{"formula": "oxygen vacancy near the a-Al₂O₃/a-In₃GaZn₂O₈ interface", "case": "distance from interface 1 into the amorphous In₃GaZn₂O₈: 0.4 Å", "xc": "DFT-HSE06", "remark": "one site in one model; a metastable level; the glass itself may hold the carrier; this method missed its lab check", "(+1/0) charge transition level above the a-In₃GaZn₂O₈ VBM [eV]": 2.04}
{"formula": "defect complex of an oxygen vacancy and an added nitrogen atom near the a-HfO₂/a-In₃GaZn₂O₈ heterointerface", "case": "distance from interface 1 into the amorphous HfO₂: 0.1 Å", "xc": "DFT-r2SCAN", "remark": "one site in one model; a metastable level in HSE06; includes a wider rearrangement of the stack; the same calculation in HSE06 missed its lab check", "(+4/+3) charge transition level above the a-In₃GaZn₂O₈ VBM [eV]": 0.80, "(+3/+2) charge transition level above the a-In₃GaZn₂O₈ VBM [eV]": 0.86}